DFT results

Task: estimate the PBE+U result for Co₃SrO₄ [P1].
Answer: formation energy -1.6 eV per atom

Task: estimate the DFT-PBE result for In₃PAsSb [Imm2] (+1.5% biaxial (001) strain at constant perpendicular cell length).
Answer: energy relative to the unstrained cell 3.603 meV/atom and mean in-plane stress, positive in tension 1.500 GPa